Computed values

Crystal  Theory  Remark  Result
InSe: monolayer InSe with 2 O added and 1 Se removed, structure b00c99  Ours   (PBEsol)  -  energy relative to the starting structure -1.20 eV
MoS2:Nb ([Nb] = 10^19 cm⁻³, growth temperature 480 °C, anion share 0)  Ours   (r²SCAN)  in holes, at the solubility limit  log10 of the doping limit in cm⁻³ 18.90